Computed values

When orthorhombic Ba2InSe5Y (#36) ((001)-plane biaxial strain: +1%, cell clamped out of plane) is calculated with LDA, the directional harmonic mean hole mass ⟨1/mh*⟩⁻¹ is 0.498 mₑ.
We ran rev-vdW-DF2 on hexagonal MoTe8W3 (#187) (remark: doubtful) and found that its directional harmonic mean hole mass ⟨1/mh*⟩⁻¹ is 0.519 mₑ.
We ran LDA on WMoSeSTe2 (P3m1) (+0.8% uniaxial strain along [11-20]) and found that its directional harmonic mean hole mass ⟨1/mh*⟩⁻¹ is 1.072 mₑ.
We ran rev-vdW-DF2 on MgZn2O3 (P3m1) (at 8 GPa) and found that its directional harmonic mean hole mass ⟨1/mh*⟩⁻¹ is 0.646 mₑ.
We ran PBEsol on monoclinic Br3Cs2Ge2I3 (#8) and found that its directional harmonic mean hole mass ⟨1/mh*⟩⁻¹ is 0.054 mₑ.
We ran PBE on orthorhombic O5TiW (#31) ((100) in-plane biaxial strain of +0.75%) and found that its directional harmonic mean hole mass ⟨1/mh*⟩⁻¹ is 2.462 mₑ, its ΔE vs. the undeformed cell is 0.843 meV atom⁻¹ and its direction-averaged in-plane stress σip (positive for tension) is 1.578 GPa.
When tetragonal AgLaO7Ta2 (#123) is calculated with PBEsol, the directional harmonic mean hole mass ⟨1/mh*⟩⁻¹ is 1.021 mₑ.
We ran PBEsol on tetragonal Ca2O6SnTi (#87) (remark: doubtful) and found that its directional harmonic mean hole mass ⟨1/mh*⟩⁻¹ is 2.133 mₑ.